Simulation summary

We ran r²SCAN+rVV10 on a neutral N atom on Ge's site in clean germanium (111) surface with a 2×2 array of adatoms (slab model with a 1.66 nm² lateral cell) (remark: this method missed its lab check; includes a rearrangement of the surface; may include the trapping of the dopant's carrier) and found that its segregation energy from the sixth atomic layer to an adatom's place (negative if favourable) is -0.32 eV, its segregation energy from the sixth atomic layer to the top atomic layer (a site that bears an adatom) (negative if favourable) is -0.69 eV and its segregation energy from the sixth atomic layer to the second atomic layer (negative if favourable) is -1.25 eV.